* step from cyclo[C(CH2CH3)CH(O)CHCHCHCH]* and O* (initial state) to cyclo[C(CH2CH2)CH(O)CHCHCHCH]* and OH* (final state) on the Ru(10-15) facet: RPBE//rev-vdW-DF2 (remark: not checked against measurements) ΔE_rxn (species adsorbed separately) 0.09 eV